DFT results

| Crystal | Symmetry | System | Theory | Lowest q = 0 optical phonon frequency ν_opt (minus sign if imaginary) [1/cm] |
|---|---|---|---|---|
| InGa2BP4 | R3m | +1% biaxial strain in the (0001) plane, other dimensions held | DFT (r2SCAN) | 55.45 |
| Ti2AgAl3 | Cmmm | +1.5% biaxial strain in the (010) plane, other dimensions held | DFT-PBEsol | 109.4 |
| MgHf2C | R-3m | - | PET-OMAD-S (machine-learned potential) | 131.2 |
| FeB | P-6m2 | +2.25% biaxial strain in the (11-20) plane | DFT-PBEsol | 545.3 |